Simulation summary

Calculations on a shorted capacitor of tetragonal (P4mm) PbTiO3 (001) between Pd(001) electrodes (16 cation planes thick, ending in TiO2 below and PbO above, fcc Pd strained to fit the film, abrupt single-domain model, polarized toward the top interface, planes counted from the interface that the polarization points away from) with r2SCAN+rVV10 (remark: not checked against measurements) yield a Fermi-level density of states of cation layer 13 of 0.0011 per eV per cation, a Fermi-level density of states of cation layer 14 of 0.0027 per eV per cation, a Fermi-level density of states of cation layer 15 of 0.020 per eV per cation and a Fermi-level density of states of cation layer 16 of 0.12 per eV per cation.